DFT results

* BaFe2PAs (space group I4mm), +0.75% uniaxial strain parallel to [100]: PET-OMat-S (machine-learned potential) (remark: without LO-TO splitting) highest optical phonon frequency at Γ 399 cm-1
* CuFe (space group Cmmm): MACE-MPA-0 (machine-learned potential) (remark: without LO-TO splitting) highest optical phonon frequency at Γ 224 cm-1
* Mo3S5Se (space group P3m1): r2SCAN+D3(BJ) (remark: without LO-TO splitting) highest optical phonon frequency at Γ 472 cm-1
* LuNi4Ge (space group F-43m): HSE12s (remark: without LO-TO splitting) highest optical phonon frequency at Γ 349 cm-1